Simulation summary

| Formula | Space group | System | Method | Remark | Result |
|---|---|---|---|---|---|
| hexagonal ordered W0.5Mo0.5Te2 | P-6m2 | - | rVV10 | doubtful | formation energy per atom -0.08 eV/atom |
| cubic hafnium arsenide HfAs | Fm-3m | - | PET-OMat-S (machine-learned potential) | - | volume per atom 19.9 Å³ per atom |
| trigonal intermetallic Ru3IrCo3 | P3m1 | -3% uniaxial strain along [0001] | DFT (PBE) | doubtful | total energy per atom referenced to zero strain 14.80 meV/atom |
| HfTaSi4 | F222 | +2.4% shear strain between [100] and [010] | DFT (PBE) | - | calculated Eg 0.00 eV |
| trigonal ordered Ge0.75Si0.25 | P3m1 | -1.5% biaxial strain in the (0001) plane | Tersoff (force field) | - | total energy per atom referenced to zero strain 5.896 meV/atom; direction-averaged in-plane stress σip (positive for tension) -2.982 GPa |
| hexagonal Ca3Ag3PSb2 | P-6 | on the lattice of Ca3Ag3PAs2 | PET-OMat-S (machine-learned potential) | - | bulk elastic modulus 85 GPa |
| tetragonal barium cobalt niobium oxide Ba2CoNbO6 | P4/mmm | - | MACE-MPA-0 (machine-learned potential) | - | VRH shear modulus G 58.93 GPa; isotropic Young's modulus in the Voigt–Reuss–Hill (VRH) scheme 150.9 GPa; elastic stiffness c11 237.5 GPa; elastic stiffness c12 94.83 GPa; elastic stiffness c13 86.07 GPa; elastic stiffness c33 109.5 GPa |
| trigonal AuSbO2 | P3m1 | - | MACE-MPA-0 (machine-learned potential) | - | minimum optical phonon frequency ω_min at the Γ point (imaginary modes negative) 25.76 cm-1 |
| TaWTiN3 | Cm | - | DFT (PBE) | - | a-axis length 7.562 Å; lattice parameter b 2.900 Å; c-axis length 5.755 Å; ρ 12.23 g/cm3; mean distance to the closest neighbouring atom 2.166 Å; lattice parameter β (conventional cell) 102.1 ° |
| cubic intermetallic RbAu | Pm-3m | - | PET-OMat-S (machine-learned potential) | - | longitudinal wave velocity of the polycrystalline aggregate 1.861 km s⁻¹; transverse wave speed cT in a polycrystalline solid 1.073 km s⁻¹; Debye temperature from elastic wave velocities 106.5 K |
| monoclinic intermetallic Ni4Hg3Sn3 | P2/m | -1.5% biaxial strain in the (001) plane | DFT (PBE) | - | volume per atom 18.3 Å³ per atom |
| monoclinic lanthanum yttrium lutetium oxide La2YLuO6 | P21/c | +2% biaxial strain in the (001) plane | DFT (PBE) | - | total energy per atom referenced to zero strain 8.585 meV/atom; direction-averaged in-plane stress σip (positive for tension) 4.564 GPa |